Ge2TeS2 (space group Cc, no. 9) by r2SCAN => average ε∞ 5.590, long-wavelength refractive index n∞ averaged over polarisation directions 2.364